## Y3RuSn3Ge2 (P-62m, #189), -1.5% uniaxial strain along [1-100]
PBEsol results
density of states within about 0.2 eV of the Fermi level: 0.528 states/eV per atom
uniaxial stress, positive in tension: 0.600 GPa

## Ag4Au4Al (Cm, #8), -2% biaxial strain in the (001) plane
HSE06 results
density of states within about 0.2 eV of the Fermi level: 0.241 states/eV per atom
energy relative to the unstrained cell: 3.852 meV/atom
mean in-plane stress, positive in tension: -1.730 GPa

## Co3Pd2Ge3 (P3m1, #156)
HSE03 results
density of states within about 0.2 eV of the Fermi level: 0.384 states/eV per atom
spin polarisation near the Fermi level: -57.04 %
largest spin moment on one atom: 1.978 μB

## TaCrW2C3 (R3m, #160)
PBEsol results
density of states within about 0.2 eV of the Fermi level: 0.547 states/eV per atom